First-principles data

Q: What does rev-vdW-DF2 give for an ordered monolayer of the alkene C8H8 (Ge-H* + R-CH=CH2 → Ge-CH2CH2R*, R = phenyl) on Ge(111), with one H on each top Ge atom (4.81 molecules per nm², 2 per cell)?
A: The mean molecule–substrate bond count is 1 per molecule and the avg. bond length, adsorbate C to substrate Ge is 2.00 Å.

Task: estimate the rev-vdW-DF2 result for an ordered monolayer of the thiol C6HF5S (R-SH → RS* + H*, R = pentafluorophenyl, H* on a surface anion) on bare AlN(10-10) (2.59 molecules per nm², 2 per cell).
Answer: mean molecule–substrate bond count 2 per molecule, avg. bond length, adsorbate F to substrate Al 2.02 Å and avg. bond length, adsorbate S to substrate Al 2.31 Å

Q: What does rev-vdW-DF2 give for an ordered monolayer of the thiol C7H8S (R-SH → RS* + ½ H2, R = benzyl) on bare TiN(100) surface (surface density 3.74 molecules per nm², 1 in each cell)?
A: The mean molecule–substrate bond count is 2 per molecule and the avg. bond length, adsorbate S to substrate Ti is 2.62 Å.

Q: What does rev-vdW-DF2 give for an ordered monolayer of the carboxylic acid C8H8O2 (R-COOH → RCOO* + ½ H2, R = benzyl) on pristine Ag(111) (surface density 3.97 molecules per nm², 2 in each cell)?
A: The mean molecule–substrate bond count is 2.5 per molecule and the avg. bond length, adsorbate O to substrate Ag is 2.32 Å.